{"compound": "(SF3)(BF4)", "space_group": "P-3", "method": "the Bethe-Salpeter equation for an X-ray absorption spectrum (on r²SCAN's bands)", "Bethe–Salpeter S 1s photoabsorption cross section at the lowest-energy peak [Mb]": 1.51}